{"compound": "normal-density SiO2 continuous random network generated by bond switching", "system": "one NH3 molecule, site of lowest insertion energy in one supercell, nearest atom of the unperturbed glass 2.28 Å from its center, tightest contact N–Si 2.01 Å", "method": "PBE0-D3(BJ) on r2SCAN+rVV10 geometries", "remark": "not checked against measurements; the glass is a bond-switching model", "solution energy (from the free gas, negative if bound) [eV]": -0.65}